Simulation summary

4H-SiC, vanadium-on-silicon substitution complexed with a carbon interstitial, 4H polytype, charge +1, spin 1, on the quasi-cubic site of Si, about C3v symmetry, nucleus: C with 1 C at 1.32 Å and 3 Si at 1.92 Å, 3.07 Å from the atom with the most spin
functional: HSE
remark: the ground state is unsure
¹³C Fermi contact term a: -4.09 MHz
anisotropic ¹³C HFC A_aniso (A∥ = A_iso + 2A_aniso): -1.95 MHz
net unpaired spin inside the atomic Voronoi polyhedron: 0.093 electrons
N_p↑ − N_p↓ in the atom's PAW sphere: 0.043 electrons

cubic diamond (C), Ti_C, charge +1, spin 1/2, about C1 symmetry, nucleus: C with 4 C at 1.52 to 1.55 Å, 3.86 Å from the atom with the most spin, the higher in isotropic coupling's size of 2 such
functional: r²SCAN on HSE06 geometries
remark: in a test radical the isotropic part was over 25% off the all-electron value
¹³C Fermi contact term a: 12.3 MHz
anisotropic ¹³C HFC A_aniso (A∥ = A_iso + 2A_aniso): 3.74 MHz